- Si-Si bond cleavage in SiH2(OH)-Si(OH)3 (a cluster model of silicon) by HF2⁻ in aqueous solution, extra explicit waters: 3, etchant: 1 M, mechanism: associative: B3LYP-D4/C-PCM (remark: this method missed its lab check; B3LYP-D4 and ωB97M-V disagree, so the saddle may be misplaced) ΔG at 25 °C from the lower to the upper of the two points defining the ωB97M-V barrier 103.2 kJ/mol